Computed values

1. K₂TiAt₆ (space group Fm3̄m): r²SCAN+rVV10 E_above_hull 31 meV per atom, mass density 6.02 g/cm³, heat of formation with spin-orbit effects included -0.866 eV atom⁻¹
2. CaSc₂Se₃ (space group Immm): r2SCAN wavelength of the reflectance dip 540 nm, reflectivity at the dip 6 %
3. C₂₂H₂₆F₆N₆O₈PtS₂ (space group P1̄): r²SCAN+rVV10 Bader partial charge averaged over F sites -0.68 e
4. C₃₃H₃₄BLiN₂O₆ (space group P1): HSE06 calculated Eg^dir 4.58 eV, calculated band gap with SOC 4.58 eV